| compound | symmetry | case | method | remark | result |
|---|---|---|---|---|---|
| V₃TiC₂Ge₂ | P3m1 | - | GGA-PBEsol | doubtful | density of states N(E) averaged over approximately E_F ± 0.2 eV 0.608 states/eV per atom |
| A15 Mo₃Ir | - | at a pressure of 7.5 GPa | DFT-LDA | - | density of states N(E) averaged over approximately E_F ± 0.2 eV 1.059 states/eV per atom |
| CuSnGe₂O₆ | R3 | - | rVV10 | - | density of states N(E) averaged over approximately E_F ± 0.2 eV 0.554 states/eV per atom; arithmetic mean of the Voigt and Reuss shear moduli 36.45 GPa; modulus of elasticity (Hill average) 96.28 GPa; C11 240.1 GPa; C12 99.55 GPa; C13 51.07 GPa |
| Sr2LuWO6 | C2/m | - | HSE12 | - | density of states N(E) averaged over approximately E_F ± 0.2 eV 0.213 states/eV per atom |
| Co₄Ga₃Ge | P4/mmm | ε_[110] = +0.5%, uniaxial | GGA-PBEsol | - | density of states N(E) averaged over approximately E_F ± 0.2 eV 0.547 states/eV per atom; electron spin polarization in an energy window around E_F 35.21 %; largest atomic spin magnetic moment 0.578 μB; E_strain 0.122 meV per atom; longitudinal stress in uniaxial tension (+) or compression (−) 0.911 GPa |
| ScCu₄Au | F4̄3m | - | PBEsol+SOC | - | density of states N(E) averaged over approximately E_F ± 0.2 eV 0.557 states/eV per atom |
| TaAl₅ | P4/mmm | - | HSEsol+SOC | - | density of states N(E) averaged over approximately E_F ± 0.2 eV 0.436 states/eV per atom |
| A15 V₃Ge | Pm3̄n | - | r²SCAN | - | density of states N(E) averaged over approximately E_F ± 0.2 eV 1.413 states/eV per atom |